{"compound": "tetragonal MnGa2O4 (manganese gallate)", "space_group": "I-4, no. 82", "method": "r2SCAN+U", "E_form [eV/atom]": -2.05}
{"compound": "rhombohedral NbS2 (niobium disulphide)", "space_group": "R-3m, no. 166", "method": "r2SCAN+rVV10", "abs(CQ) for S [MHz]": 2.64, "max. NQR freq. (S) [MHz]": 1.32}
{"compound": "rhombohedral K3Tb3PaS8", "space_group": "R-3m, no. 166", "method": "r2SCAN+rVV10 shifted to the HSE06 gap", "long-wavelength index of refraction": 2.11, "electronic contribution to the dielectric constant": 4.44, "589 nm refractive index": 2.22, "optical anisotropy Δn in the long-wavelength limit": 0.148, "Δn at 589 nm": 0.274, "lowest photon energy with direct absorption coefficient α_dir ≥ 1 μm⁻¹ [eV]": 1.96}
{"compound": "trigonal CuNb2Te4", "space_group": "P3m1, no. 156", "method": "r2SCAN+rVV10", "ε2^inter(3 eV)": 11, "ε2^inter(5 eV)": 8.4}